Calculated properties

We ran r2SCAN on the (210) surface of FeB-type CuYb (Cu termination above Yb) and found that its E$_{vac}$ − E$_{F}$ is 3.17 eV.

We ran r2SCAN on the (101) surface of GeMoZr (Pnma, #62) (ZrGe termination above Zr) and found that its E$_{vac}$ − E$_{F}$ is 3.67 eV.

When the (001) surface of TiTa5C4 (C2/m) (ending in half a plane of Ta over Ta and C) is calculated with r2SCAN, the E$_{vac}$ − E$_{F}$ is 3.47 eV.

We ran r2SCAN on the (110) surface of CaSn$_{3}$ (Pm-3m, #221) (a half layer of Sn termination above CaSn) and found that its E$_{vac}$ − E$_{F}$ is 3.77 eV.

We ran r2SCAN+rVV10 on the (40-1) surface of Mn$_{2}$NbSe$_{6}$ (C2/m, #12) (Se (out of MnSe) termination above Mn (out of MnSe) and Se) and found that its E$_{vac}$ − E$_{F}$ is 5.33 eV.

We ran r2SCAN on the (100) surface of PdTi$_{2}$V (P4/mmm, #123) (2 Ti termination above VPd) and found that its E$_{vac}$ − E$_{F}$ is 3.65 eV.

We ran r2SCAN on the (110) surface of Ge$_{4}$Y$_{5}$ (Cmce, #64) (Y termination above Ge) and found that its E$_{vac}$ − E$_{F}$ is 3.82 eV.

We ran r2SCAN on the (110) surface of CeNi$_{4}$Si (Cmmm, #65) (Ni termination above NiSi) and found that its E$_{vac}$ − E$_{F}$ is 4.70 eV.

We ran r2SCAN on the (10-10) surface of COZr$_{6}$ (R32, #155) (COZr6 termination above COZr6) and found that its E$_{vac}$ − E$_{F}$ is 3.09 eV.

When the (201) surface of CdCe$_{2}$Pt$_{2}$ (P4/mbm, #127) (a half layer of Cd termination above Ce) is calculated with r2SCAN, the E$_{vac}$ − E$_{F}$ is 2.93 eV.

We ran r2SCAN on the (100) surface of Ca$_{5}$Pt$_{2}$ (C2/c, #15) (Ca termination above Pt) and found that its E$_{vac}$ − E$_{F}$ is 2.65 eV.

When the (10-11) surface of CSi$_{3}$Ti$_{5}$ (P6$_{3}$/mcm, #193) (a half layer of Ti$_{2}$C termination above TiSi) is calculated with r2SCAN, the E$_{vac}$ − E$_{F}$ is 3.67 eV.

When the (110) surface of HfSi$_{4}$TiZr$_{4}$ (P4/m, #83) (a half layer of Si termination above Zr) is calculated with r2SCAN, the E$_{vac}$ − E$_{F}$ is 4.06 eV.

We ran r2SCAN on the (100) surface of Ba$_{2}$In$_{5}$Mg$_{3}$ (P-4m2, #115) (BaMg$_{2}$In$_{2}$ termination above BaMgIn$_{3}$) and found that its E$_{vac}$ − E$_{F}$ is 3.50 eV.

When the (111) surface of IrPSr (P2$_{1}$3, #198) (a half layer of Sr termination above Ir) is calculated with r2SCAN, the E$_{vac}$ − E$_{F}$ is 3.55 eV.

We ran r2SCAN on the (101) surface of Cu$_{4}$ScTi$_{2}$ (I4/mmm, #139) (Cu termination above Ti) and found that its E$_{vac}$ − E$_{F}$ is 3.93 eV.

When the (100) surface of La$_{5}$O$_{12}$Sn$_{2}$ (C2/m, #12) (a half layer of O termination above LaSn$_{2}$O$_{4}$) is calculated with r2SCAN, the E$_{vac}$ − E$_{F}$ is 3.84 eV.

We ran r2SCAN on the (001) surface of Nb$_{2}$PtRh (I4/mmm, #139) (a half layer of RhPt termination above 2 Nb) and found that its E$_{vac}$ − E$_{F}$ is 4.32 eV.

When the (110) surface of ordered CuTe$_{0.5}$S$_{1.5}$ (Cc, #9) (Te termination above S and Cu) is calculated with r2SCAN, the E$_{vac}$ − E$_{F}$ is 5.13 eV.

We ran r2SCAN on the (0001) surface of LuIr3B2 (P6/mmm) (ending in LuB2 over 3 Ir) and found that its E$_{vac}$ − E$_{F}$ is 3.21 eV.

We ran r2SCAN on the (021) surface of Ba3LaIr2O9 (C2/c) (ending in BaO over La) and found that its E$_{vac}$ − E$_{F}$ is 1.96 eV.

We ran r2SCAN on the (100) surface of half-Heusler DyPtSb (Pt termination above DySb) and found that its E$_{vac}$ − E$_{F}$ is 3.80 eV.

We ran r2SCAN on the (311) surface of CN$_{7}$Ta$_{8}$ (Fm-3m, #225) (a half layer of Ta termination above CN$_{3}$, 4 Ta and 4 N) and found that its E$_{vac}$ − E$_{F}$ is 4.01 eV.

We ran r2SCAN on the (012) surface of Ag$_{2}$BiF$_{8}$Sr (P-1, #2) (F termination above F, F and F) and found that its E$_{vac}$ − E$_{F}$ is 6.29 eV.

We ran r2SCAN on the (001) surface of Ba15SrCa4 (P4/mmm) (ending in 2 Ba over BaCa, 2 Ba and BaSr) and found that its E$_{vac}$ − E$_{F}$ is 2.31 eV.

When the (102) surface of ordered Ta$_{0.5}$Nb$_{0.5}$Mn (P4/mmm, #123) (TaNbMn$_{2}$ termination above TaNbMn$_{2}$) is calculated with r2SCAN, the E$_{vac}$ − E$_{F}$ is 4.63 eV.

We ran r2SCAN on the (010) surface of Ru$_{5}$Si$_{3}$ (Pbam, #55) (a half layer of RuSi termination above Ru) and found that its E$_{vac}$ − E$_{F}$ is 4.64 eV.

When the (10-14) surface of S$_{2}$TlYb (R-3m, #166) (S termination above TlYb) is calculated with r2SCAN, the E$_{vac}$ − E$_{F}$ is 5.04 eV.

When the (110) surface of LaO$_{4}$Sr (Cm, #8) (Sr termination above O) is calculated with r2SCAN, the E$_{vac}$ − E$_{F}$ is 2.94 eV.

We ran r2SCAN on the (101) surface of Pd$_{3}$V$_{2}$ (I4/mmm, #139) (Pd termination above Pd and V) and found that its E$_{vac}$ − E$_{F}$ is 4.26 eV.

When the (11-20) surface of FeGa$_{2}$Sc$_{6}$ (P-62m, #189) (Sc termination above 2 Sc) is calculated with r2SCAN, the E$_{vac}$ − E$_{F}$ is 3.26 eV.

We ran r2SCAN on the (111) surface of Sr6Mg23 (Fm-3m) (ending in Mg (out of 3 Mg) over Mg) and found that its E$_{vac}$ − E$_{F}$ is 3.38 eV.